According to PET-OMat-S (machine-learned potential), a substitutional nickel impurity at the platinum site in MoPt₄ (C2/m) (substituted fraction x = 1/24) has an energy of substitution of 0.17 eV. At the HSE06 level, Pt substituting for Ni in Zr4NiP (P4/mcc) (12.5% Pt) shows an average DOS within approximately ±0.4 eV of the Fermi level of 0.656 states/eV per atom. According to r²SCAN, Se substituting for S (6-fold site) in La3NOS2 (C2/m) (1 in 8) has a lattice parameter along the a axis of 15.87 Å, a b of 4.104 Å, a lattice parameter c of 10.06 Å and a change in average atomic volume of 0.441 %. According to GGA-PBEsol, the (110) surface of HgZnO₂ (I-42d) (d_slab = 8.8 Å) has a valence band maximum below the vacuum level of 6.10 eV. According to HSE12s, the (11-20) surface of CsGeBiBr6 (P312) (14.5 Å film) has a computed smallest direct gap of 3.542 eV. According to TM, a substitutional nitrogen impurity at the oxygen site (2-fold site) in Ca₃Ga₂O₆ (I4/mmm) (with 16.7% nitrogen) has a total spin magnetic moment of the cell of 1 Bohr magnetons and a largest local magnetic moment (spin contribution) of 0.564 Bohr magnetons. According to r²SCAN, a neutral vacancy on the tin sublattice (4-fold site) in Sr₂Pd₄Sn₃As (P-4m2) (30-atom supercell, referenced to the pure elements) has an E_form of 0.61 eV. At the HSE03 level, the (010) surface of Hf2S3 (C2/m) (10.6 Å film) (remark: doubtful: it includes the strain energy of another functional's geometry) shows a surface energy γ of 0.71 J/m^2.